{"compound": "InCu4Mg", "space_group": "F-43m, cubic", "method": "DFT-LDA", "density of states within about 0.2 eV of the Fermi level [states/eV per atom]": 0.453}
{"compound": "GaHf2N", "space_group": "R-3m, rhombohedral", "system": "uniaxial strain ε = -1.5% along [11-20]", "method": "vdW-DF3-opt1", "density of states within about 0.2 eV of the Fermi level [states/eV per atom]": 0.351, "mean Fermi velocity [10⁵ m/s]": 5.078}
{"compound": "Co4Pd", "space_group": "R-3m", "system": "spins ferromagnetic", "method": "optB88-vdW", "density of states within about 0.2 eV of the Fermi level [states/eV per atom]": 1.012, "spin polarisation near the Fermi level [%]": -68.02, "largest spin moment on one atom [μB]": 1.709}
{"compound": "WMnPb2O6", "space_group": "Fm-3m, cubic", "method": "PBEsol+SOC", "density of states within about 0.2 eV of the Fermi level [states/eV per atom]": 0.214, "largest spin moment on one atom [μB]": 4.268, "largest orbital moment on one atom, in size [μB]": 0.019}
{"compound": "PtNi5Fe", "space_group": "Imm2, orthorhombic", "method": "BLYP", "density of states within about 0.2 eV of the Fermi level [states/eV per atom]": 1.258, "spin polarisation near the Fermi level [%]": -72.28, "largest spin moment on one atom [μB]": 2.723}
{"compound": "AlZnLa", "space_group": "P63mc, hexagonal", "method": "r2SCAN meta-GGA", "remark": "doubtful: the average over energy may be far from the value at the Fermi level itself, and can even change the other way", "density of states within about 0.2 eV of the Fermi level [states/eV per atom]": 0.145}
{"compound": "PtTiSi2", "space_group": "Pmmm, orthorhombic", "system": "uniaxial strain ε = -1% along [010]", "method": "BLYP", "density of states within about 0.2 eV of the Fermi level [states/eV per atom]": 0.554, "mean Fermi velocity [10⁵ m/s]": 4.648}
{"compound": "Ni3VTi2", "space_group": "R-3m, rhombohedral", "method": "WC", "density of states within about 0.2 eV of the Fermi level [states/eV per atom]": 1.372}
{"compound": "RuIr7", "space_group": "Fm-3m", "method": "DFT-LDA", "density of states within about 0.2 eV of the Fermi level [states/eV per atom]": 0.988}
{"compound": "MnTiSe4", "space_group": "P2/m, monoclinic", "method": "HSE06 hybrid DFT", "density of states within about 0.2 eV of the Fermi level [states/eV per atom]": 0.192, "spin polarisation near the Fermi level [%]": 76.69, "largest spin moment on one atom [μB]": 3.617}
{"compound": "Pt2RhFe5", "space_group": "P3m1, trigonal", "method": "TM", "density of states within about 0.2 eV of the Fermi level [states/eV per atom]": 1.262, "spin polarisation near the Fermi level [%]": -54.00, "largest spin moment on one atom [μB]": 2.858}
{"compound": "FeRhCaAsP", "space_group": "Imm2, orthorhombic", "system": "sheared by +0.75% between the [010] and [001] axes", "method": "MS2", "density of states within about 0.2 eV of the Fermi level [states/eV per atom]": 0.400}